Computed values

Crystal & Symmetry & System & Method & Remark & Result \\
\hline
potassium tungstate & #2 & Ta_{W} defect, substituted fraction x = 1/4 & HSE06@PBE & - & theoretical largest energy gap near the Fermi level 4.558 eV; theoretical HOMO-LUMO energy gap ΔEHL 1.194 eV; total spin moment per cell 1 Bohr magnetons; largest atomic spin magnetic moment 0.305 Bohr magnetons \\
scheelite-type SrMoO4 & I41/a & - & HSE06@PBE & - & theoretical energy gap 5.53 eV \\
cobalt(111) & #225 & film 14.2 angstroms in thickness & RPBE & - & density of states N(E) averaged over approximately EF ± 0.2 eV 1.097 states/eV per atom; electron spin polarization in an energy window around EF -71.68 %; largest atomic spin magnetic moment 1.812 Bohr magnetons \\
CaMg₃H₈ & #71 & V_{Mg}× defect (site 2 of 2), 24-atom cell, chemical potentials of the pure elements & optB86b-vdW & doubtful: it includes the strain energy of another functional's geometry & formation enthalpy 3.32 eV \\